formula	symmetry	system	functional	result
Ni2AuAgPb4	P2/m	same cell size and shape as Ni2AuAgSn4	r2SCAN meta-GGA	density of states within about 0.2 eV of the Fermi level 0.443 states/eV per atom
CeFeGe2	Cmcm	same cell size and shape as CeFeSi2	MGGAC	density of states within about 0.2 eV of the Fermi level 1.078 states/eV per atom
Nb2CoIr	Pmn2_1	-3% isotropic strain within the (010) plane	r2SCAN meta-GGA	density of states within about 0.2 eV of the Fermi level 0.651 states/eV per atom; energy relative to the unstrained cell 0.626 meV/atom; mean in-plane stress, positive in tension -0.141 GPa
infinite-layer SrCuO2	P4/mmm	-1.2% isotropic strain within the (100) plane	HSE06 hybrid DFT	density of states within about 0.2 eV of the Fermi level 0.140 states/eV per atom; energy relative to the unstrained cell 2.099 meV/atom; mean in-plane stress, positive in tension -2.266 GPa
BaHgZn2	R3m	same cell size and shape as BaMgZn2	r2SCAN+SOC	density of states within about 0.2 eV of the Fermi level 0.697 states/eV per atom; mean Fermi velocity 4.523 10⁵ m/s
NiAs-type AlAs	-	under uniaxial strain of -2% in the [0001] direction	LDA+SOC	density of states within about 0.2 eV of the Fermi level 0.161 states/eV per atom; mean Fermi velocity 7.496 10⁵ m/s
MoPt	Pmma	+3% isotropic strain within the (001) plane	r2SCAN+rVV10	density of states within about 0.2 eV of the Fermi level 0.764 states/eV per atom; mean Fermi velocity 3.529 10⁵ m/s
Sc2Pd2Pb	P4/mbm	+1.5% biaxial strain in the (110) plane	r2SCAN+SOC	density of states within about 0.2 eV of the Fermi level 0.526 states/eV per atom